Simulation summary

the reaction Ru(Me-amd)2* + O* → Ru(Me-amd)* + CH3NC(CH3)(O)NCH3* on Ru(10-15) (Me-amd: N,N'-dimethylacetamidinate) was studied in rev-vdW-DF2 (remark: this method puts whole depositions too far uphill), where its ΔE_rxn (species adsorbed separately) equals 0.98 eV.